{"formula": "Y3Ni7Ge4", "sg": "C2/m", "case": "neutral Y vacancy (site 2 of 2), 28-atom cell", "xc": "r²SCAN", "DOS within ~0.4 eV of EF [states/eV per atom]": 0.660}
{"formula": "K₂O₆RuSc", "sg": "Fm3̄m", "case": "Sr-for-K substitution, 1 in 8", "xc": "mBEEF", "DOS within ~0.4 eV of EF [states/eV per atom]": 0.467}
{"formula": "InPdTiZr(110) surface", "sg": "P4mm", "case": "10.6 Å film", "xc": "PET-MAD-S 1.6 (machine-learned potential)", "surface energy γ [J/m^2]": 1.4}
{"formula": "Al₂Ba₂CaPt₇", "sg": "R3̄m", "case": "neutral Pt-on-Al antisite, 48-atom cell, from the pure elements", "xc": "r2SCAN+rVV10", "remark": "doubtful", "energy of formation [eV]": 2.0}
{"formula": "Au₃Ga₄Sr₂Zn", "sg": "P4̄m2", "case": "neutral Au-on-Zn antisite, 40-atom cell, from the pure elements", "xc": "GGA-PBEsol", "energy of formation [eV]": -0.5}
{"formula": "HfLaPt₂Sc", "sg": "F222", "xc": "PET-OMat-S (machine-learned potential)", "bulk modulus [GPa]": 103}
{"formula": "K5H4F", "sg": "Immm", "xc": "LDA", "remark": "doubtful", "hole effective mass (harmonic mean over directions) [mₑ]": 1.539}
{"formula": "Br₂H₁₂Sr₇", "sg": "P6̄", "case": "Te-for-Br substitution (23-fold site), 1 in 4", "xc": "r²SCAN", "total spin moment per cell [μB]": 1, "largest atomic spin magnetic moment [μB]": 0.432}
{"formula": "GeO", "case": "two-dimensional structure", "xc": "WC", "valence band maximum below the vacuum level [eV]": 5.8}
{"formula": "GaHf₃Sb₂Zr₃", "sg": "P6̄2m", "xc": "PET-OMAD-S (machine-learned potential)", "V/N [Å^3/atom]": 21}
{"formula": "Ti4Al7Ge", "sg": "C2", "case": "middle pair", "xc": "LDA", "DOS within ~0.4 eV of EF [states/eV per atom]": 0.511}
{"formula": "TiMoSe4", "case": "As substituting for Se (next to 1 Mo and 2 Ti) in a sheet, 6.25% As", "xc": "r²SCAN", "thickness between the outermost atoms [angstrom]": 3.463, "avg. dopant–NN distance (3 neighbors) [angstrom]": 2.633, "change in the in-plane area per atom [%]": -0.908}
{"formula": "Ag₂CuSe₄Sn", "sg": "I4̄2m", "xc": "SevenNet-l3i5 (machine-learned potential)", "bulk modulus [GPa]": 49}
{"formula": "ordered MoS₀.₅Te₀.₂₅Se₁.₂₅", "sg": "Pm", "xc": "r2SCAN+rVV10", "density ρ [g/cc]": 6.506, "mean nearest-neighbour distance [angstrom]": 2.482, "unit cell dimension a [angstrom]": 5.709, "lattice constant b [angstrom]": 3.300, "lattice parameter c [angstrom]": 13.15, "β (conventional cell) [°]": 90.62}
{"formula": "Cu₃PtZn₄", "sg": "Pmma", "case": "neutral Zn vacancy (site 1 of 2), 32-atom cell", "xc": "HSE", "DOS within ~0.4 eV of EF [states/eV per atom]": 0.242}
{"formula": "CaO₄Ti₂", "sg": "Cmcm", "case": "Ba-for-Ca substitution, 1 in 6", "xc": "BEEF-vdW", "remark": "doubtful: it includes the strain energy of another functional's geometry", "substitution energy [eV]": 1.8}
{"formula": "Lu2Ni2In", "sg": "P4/mbm", "case": "(100) surface, 7.2 Å film", "xc": "optPBE-vdW", "WF [eV]": 3.5}
{"formula": "CaMg8Al4", "sg": "C2/m", "case": "neutral Al-on-Mg antisite (14-fold site), 26-atom cell, from the pure elements", "xc": "HSE", "remark": "doubtful: it includes the strain energy of another functional's geometry", "energy of formation [eV]": 0.1}
{"formula": "Ga₃MgNi₄(101̄0) surface", "sg": "R3̄m", "case": "4.7 Å film", "xc": "HSE", "remark": "doubtful: it includes the strain energy of another functional's geometry", "surface energy γ [J/m^2]": 1.5}
{"formula": "Ba₂S₃Y", "sg": "P3̄m1", "xc": "GGA-PBEsol", "E_f [eV per atom]": -2.1}
{"formula": "LiNbO3-type GeO₃Zn", "case": "Si-for-Ge substitution, 1 in 8", "xc": "r²SCAN", "unit cell dimension a [angstrom]": 4.995, "lattice parameter c [angstrom]": 12.97, "avg. dopant–NN distance (6 neighbors) [angstrom]": 1.827, "per-atom volume change ΔV/V0 [%]": -1.423}
{"formula": "Au₂MgO₄", "sg": "C2/c", "case": "neutral Mg vacancy, 28-atom cell", "xc": "r²SCAN", "total spin moment per cell [μB]": 2, "largest atomic spin magnetic moment [μB]": 0.418}
{"formula": "MgSn₄Te₅(112̄0) surface", "sg": "R3̄m", "case": "6.6 Å film", "xc": "HSE", "valence band maximum below the vacuum level [eV]": 4.7}
{"formula": "In₃Ti₅", "sg": "P6₃/mcm", "case": "Pb-for-In substitution, 1 in 12", "xc": "HSE", "remark": "doubtful: it includes the strain energy of another functional's geometry", "substitution energy [eV]": -0.2}